At the PBEsol+DMFT level, trigonal Ti4TaCrSi4 in P3m1 shows a largest lasting moment of a d shell in the paramagnet of 1.261 μB, a largest instantaneous moment of a d shell of 2.342 μB and a mass enhancement of the quasiparticles of 1.443.
At the PBEsol+DMFT level, tetragonal PtPdFe3 in I4mm shows a largest lasting moment of a d shell in the paramagnet of 2.442 μB and a largest instantaneous moment of a d shell of 2.712 μB.
According to PBEsol+DMFT, hexagonal PtNi7 in P-6m2 (+1.5% uniaxial deformation along [11-20], cell otherwise fixed) has a largest lasting moment of a d shell in the paramagnet of 0.450 μB, a largest instantaneous moment of a d shell of 1.050 μB and a mass enhancement of the quasiparticles of 2.293.
According to PBEsol+DMFT, tetragonal MnFe3 in P4/mmm has a largest lasting moment of a d shell in the paramagnet of 1.794 μB and a largest instantaneous moment of a d shell of 2.598 μB.
According to PBEsol+DMFT, Mn2N in P63/mmc has a largest lasting moment of a d shell in the paramagnet of 0.424 μB, a largest instantaneous moment of a d shell of 2.032 μB and a mass enhancement of the quasiparticles of 1.532.
According to PBEsol+DMFT, CoPt5 in Amm2 has a largest lasting moment of a d shell in the paramagnet of 1.751 μB and a largest instantaneous moment of a d shell of 1.977 μB.
At the PBEsol+DMFT level, PbSrCrSnO6 in F-43m shows a largest lasting moment of a d shell in the paramagnet of 1.967 μB and a largest instantaneous moment of a d shell of 2.305 μB.
According to PBEsol+DMFT, Mo4AuGeC2 in P-6m2 (-2.4% uniaxial strain along [11-20]) has a largest lasting moment of a d shell in the paramagnet of 0.134 μB, a largest instantaneous moment of a d shell of 1.757 μB and a mass enhancement of the quasiparticles of 1.102.
At the PBEsol+DMFT level, Rh5PtNi4 in P3m1 (-3.6% uniaxial strain along [0001]) shows a largest lasting moment of a d shell in the paramagnet of 0.305 μB, a largest instantaneous moment of a d shell of 1.314 μB and a mass enhancement of the quasiparticles of 1.566.
According to PBEsol+DMFT, hexagonal Ru6BSi2 in P-62m has a largest lasting moment of a d shell in the paramagnet of 0.128 μB, a largest instantaneous moment of a d shell of 1.545 μB and a mass enhancement of the quasiparticles of 1.199.
According to PBEsol+DMFT, TiS2Br2 in C2/m (on the lattice of ZrS2Br2) has a largest lasting moment of a d shell in the paramagnet of 0.068 μB and a largest instantaneous moment of a d shell of 1.405 μB.
According to PBEsol+DMFT, Rb3RhH6 in Fm-3m has a largest lasting moment of a d shell in the paramagnet of 0.051 μB and a largest instantaneous moment of a d shell of 1.055 μB.
At the PBEsol+DMFT level, orthorhombic MnFe2Pb3 in Cmmm shows a largest lasting moment of a d shell in the paramagnet of 3.412 μB and a largest instantaneous moment of a d shell of 3.559 μB.
According to PBEsol+DMFT, tetragonal CaMgCoGa2 in P4/mmm has a largest lasting moment of a d shell in the paramagnet of 0.206 μB, a largest instantaneous moment of a d shell of 1.310 μB and a mass enhancement of the quasiparticles of 1.200.
According to PBEsol+DMFT, tetragonal MoPt7 in I4/mmm has a largest lasting moment of a d shell in the paramagnet of 0.332 μB, a largest instantaneous moment of a d shell of 1.823 μB and a mass enhancement of the quasiparticles of 1.058.
According to PBEsol+DMFT, tetragonal Fe7Sn in I4/mmm has a largest lasting moment of a d shell in the paramagnet of 2.422 μB and a largest instantaneous moment of a d shell of 2.664 μB.